Calculated properties

Formula & System & Functional & Remark & Result \\
\hline
aq. reaction producing SiH$_{3}$(OH) + Hf(OH)$_{2}$(OSiH$_{3}$)$_{2}$ from H$_{2}$O + Hf(OH)(OSiH$_{3}$)$_{3}$ & in pure water, 1 M undissociated molecules, continuum solvation only & ωB97M-V/SMD//B3LYP-D4 & checked against only a few measurements & change in Gibbs energy on reaction at 25 °C 14.5 kJ/mol; reaction energy (electronic, no ZPE or thermal corrections) 32.4 kJ/mol \\
aq. reaction producing SiH$_{3}$(CH$_{3}$) + SiF(OH)$_{3}$ from Si(OH)$_{3}$(SiH$_{2}$CH$_{3}$) + HF & in pure water, 1 M undissociated molecules, continuum solvation only & ωB97M-V/SMD//B3LYP-D4 & checked against only a few measurements; the continuum hydrates HF too weakly & change in Gibbs energy on reaction at 25 °C -167.3 kJ/mol; reaction energy (electronic, no ZPE or thermal corrections) -157.2 kJ/mol \\
aq. reaction producing H$_{2}$SO$_{4}$ + SiF$_{2}$(OH)(OCH$_{2}$SiH$_{3}$) from S(O)$_{2}$(OH)(OOH) + SiF$_{2}$(OH)(CH$_{2}$SiH$_{3}$) & in pure water, 1 M undissociated molecules, continuum solvation only & DLPNO-CCSD(T)/CBS//B3LYP-D4 plus ωB97M-V/SMD solvation & checked against only a few measurements & change in Gibbs energy on reaction at 25 °C -325.9 kJ/mol \\
aq. reaction producing Ge(OOH)(GeH$_{3}$)$_{3}$ + GeH$_{3}$(OH) from H$_{2}$O$_{2}$ + Ge(GeH$_{3}$)$_{3}$(OGeH$_{3}$) & in pure water, 1 M undissociated molecules, continuum solvation only & LC-ωPBE-D3(BJ)/SMD//B3LYP-D4 & checked against only a few measurements & change in Gibbs energy on reaction at 25 °C 2.5 kJ/mol \\
formation of Si(SiH$_{3}$)(OSiH$_{3}$)$_{2}$(OP(O)(OH)$_{2}$) and SiH$_{3}$(OH) from H$_{3}$PO$_{4}$ and Si(SiH$_{3}$)(OSiH$_{3}$)$_{3}$ in water & in pure water, 1 M undissociated molecules, continuum solvation only & DLPNO-CCSD(T)/CBS//B3LYP-D4 plus ωB97M-V/SMD solvation & checked against only a few measurements & change in Gibbs energy on reaction at 25 °C 14.7 kJ/mol \\
aq. reaction producing HCl + SiHF(SiH$_{3}$)(OSiH$_{3}$) from SiHF(SiH$_{3}$)$_{2}$ + HOCl & in pure water, 1 M undissociated molecules, continuum solvation only & r²SCAN-D4/SMD//B3LYP-D4 & checked against only a few measurements & change in Gibbs energy on reaction at 25 °C -433.6 kJ/mol \\
conversion of H$_{2}$O$_{2}$ + Si(OH)$_{3}$(OGa(OH)$_{2}$(H$_{2}$O)) to Ga(OH)$_{2}$(OOH)(H$_{2}$O) + Si(OH)$_{4}$ in water & in pure water, 1 M undissociated molecules, continuum solvation only & ωB97M-V/SMD//B3LYP-D4 & checked against only a few measurements & change in Gibbs energy on reaction at 25 °C 21.2 kJ/mol; reaction energy (electronic, no ZPE or thermal corrections) 34.9 kJ/mol \\
aqueous reaction HF + H10F2N4Si4 (SMILES F[Si]1(F)N[SiH2]N[SiH2]N[SiH2]N1) → SiF3(NHSiH2NHSiH2NHSiH2NH2) & in pure water, 1 M undissociated molecules, continuum solvation only & PBE0-D3(BJ)/SMD//B3LYP-D4 & checked against only a few measurements; the continuum hydrates HF too weakly & change in Gibbs energy on reaction at 25 °C -31.0 kJ/mol \\